reactant complex of the gas-phase ligand exchange Rh(C2H4)2(acac) + AlCl3 → Rh(C2H4)2Cl + Al(acac)Cl2, singlet; acac: acetylacetonate by ωB97X-D3(BJ) → Rh–O separation for the bond that undergoes scission in the reaction 2.11 Å, rhodium-oxygen bond order from Mayer analysis for the bond that the reaction breaks 0.46, Al–Cl separation for the bond that undergoes scission in the reaction 2.14 Å, aluminum-chlorine bond order from Mayer analysis for the bond that the reaction breaks 1.00, distance between the Rh and Cl atoms that become bonded in the reaction 2.86 Å, bond order (Mayer) of the Rh–Cl bond formed on going from reactants to products 0.23